DFT results

| Formula | Symmetry | Method | Remark | Energy of formation [eV/atom] | measured |
|---|---|---|---|---|---|
| trigonal Mo2Ti4CN | P-3m1 | DFT (LDA) | doubtful: it includes the strain energy of another functional's geometry | -0.7 | - |
| trigonal CuAgIrRu | P3m1 | DFT (r2SCAN) | - | 0.2 | - |
| Pt2Ga3 | P-3m1 | DFT-PBEsol | - | -0.6 | - |
| tetragonal NbTiHf2N4 | I-4m2 | DFT-PBEsol | - | -1.7 | - |
| tetragonal W2Ge3 | I4/mmm | WC | doubtful: it includes the strain energy of another functional's geometry | 0.2 | - |
| GaAl3P2As2 | P-4m2 | PET-OMat-S (machine-learned potential) | - | -0.5 | - |
| tetragonal ordered KMgSb0.75P0.25 | I4mm | DFT-PBEsol | - | -0.6 | - |
| zinc-blende BP | F-43m | PBE+D3 | - | -0.5 | formation enthalpy -27.6 kcal/mol (cubic, 298 K) |
| hexagonal CuIr | P-6m2 | PET-OMAD-S (machine-learned potential) | - | 0.1 | - |
| trigonal Nb2TiC3 | P-3m1 | DFT-PBEsol | - | -0.8 | - |
| tetragonal HfTi2C3 | I4/mmm | PET-MAD-S 1.6 (machine-learned potential) | - | -1.0 | - |
| rhombohedral Ta2W3 | R-3m | optB88-vdW | doubtful: it includes the strain energy of another functional's geometry | -0.1 | - |
| rhombohedral TiZrC | R3m | DFT (r2SCAN) | - | -0.7 | - |
| tetragonal ordered Hf0.5Zr0.5SiO4 | I-4m2 | DFT-PBE | - | -3.2 | - |
| tetragonal VTiC2 | P4/mmm | MACE-MPA-0 (machine-learned potential) | - | -0.7 | - |
| alpha-Mg3Sb2 | - | DFT (r2SCAN) | - | -0.5 | formation enthalpy -68 kcal/mol, or -0.59 eV/atom |